Computed values

compound  system  functional  remark  average distance between the defect H atom and 2 neighboring In atoms [angstrom]
InP  Hᵢ–V(P) complex, q = 0, C2v  RPBE at r²SCAN's lattice  the cell may be too small; may depend on the cell's size and k-points  2.001